Calculated properties

Crystal & Symmetry & Theory & Result \\
\hline
C15 CaIr2 & Fd-3m & rSCAN & DOS near E$_F$ (about ±0.2 eV) 0.916 states/eV per atom \\
BaCd$_2$PAs & P4mm & PBE & min. optical phonon freq. at Γ (imag. as negative) 49.32 cm^-1 \\